First-principles data

## initially bare monoclinic HfO2(-111), after replacing 1.5 O per nm² by S, 1.31 nm² cell
r2SCAN+rVV10 results
remark: from a provisional projection
average S–Hf ICOHP of added S bonded to 3 Hf: -3.78 eV
average S–Hf ICOBI of added S atoms coordinated to 3 Hf: 0.65